Calculated properties

HSE run on GaN, B_Ga–N_i complex, charge 0, spin 1/2, about Cs symmetry, nucleus: Ga with 4 N at 1.94 to 1.97 Å, 4.28 Å from the atom with the most spin, mean of 2 alike finished: nuclear quadrupole coupling constant (NQCC) of gallium-69 = 5.29 MHz, EFG asymmetry (Vxx − Vyy)/Vzz = 0.63, net spin within the atom's Voronoi cell = 0.003 electrons, PAW-sphere s spin population of the atom = 0.001 electrons, integrated p spin density inside the atomic PAW sphere = 0.002 electrons